Simulation summary

CdAu2F8 [P4/mcc]
functional: HSE06
calculated energy gap: 4.0 eV

Ag2CdGeTe2Se2 [C2]
functional: r2SCAN
calculated energy gap: 0.3 eV

CdSiN2 [Pna21]
functional: TASK
calculated energy gap: 2.6 eV

Zn2Ge2SbAs3 [C2]
functional: HSE06
calculated energy gap: 0.8 eV

BaZnPF [P4/nmm]
functional: HSE06+D3
calculated energy gap: 1.2 eV

Na2Ni7O14 [P-1]
functional: r²SCANh
calculated energy gap: 1.4 eV

NaNdO2 [R-3m]
functional: HSE06
remark: 4f levels left out
calculated energy gap: 5.6 eV

Sc2TiN3 [C2/m]
functional: r2SCAN
calculated energy gap: 0.0 eV